4H-silicon carbide, C_{Si}–Si_{C} pair, 4H host, defect with charge 0 and Cs point-group symmetry | PBEsol at r²SCAN's lattice | average distance between the defect C atom and 3 neighboring C atoms: 1.639 Å | Si–C bond length at the defect: 1.852 Å